Simulation summary

initially bare AlN(10-10), after replacing 1.1 N per nm² by 3 Cl each, 0.93 nm² cell by rev-vdW-DF2//r2SCAN+rVV10 => vacuum-level shift ΔE_vac from the unmodified surface, with the slab-interior potential as reference 1.31 eV
F-substituted β-Si₃N₄(0001) (rearranged, initially clean, 2.7 N replaced per nm², 3 F per replaced N), 1.50 nm² cell by HSE06//r2SCAN+rVV10 (remark: a rebuilt layer, which a real surface needn't reach; this coverage is unstable against its neighbours, or a lower structure was missed) => vacuum-level shift ΔE_vac from the unmodified surface, with the slab-interior potential as reference 0.93 eV
initially clean anatase TiO₂(101) after substitution of 0.9 O atoms per nm², each by 2 Br, 1.16 nm² cell by r2SCAN+rVV10 => vacuum-level shift ΔE_vac from the unmodified surface, with the slab-interior potential as reference 0.50 eV
initially bare bixbyite In2O3(111), after replacing 0.6 O per nm² by S, 1.78 nm² cell by HSE06//r2SCAN+rVV10 => vacuum-level shift ΔE_vac from the unmodified surface, with the slab-interior potential as reference 0.17 eV